HSE12 gives Y2AuPt3 (space group P4mm) a volume of 19.6 Å³/atom.
PBEsol predicts that La4BiSe2S (space group Fmmm) has a volume of 28.7 Å³/atom.
EAM (force field) gives Ta3Co5 (space group Cmmm, orthorhombic) (remark: doubtful: it relaxed to a cell whose proportions differ from the given one's by over 8%) a volume of 13.1 Å³/atom.
rev-vdW-DF2 predicts that 1T-hafnium disulfide has a volume of 21.9 Å³/atom.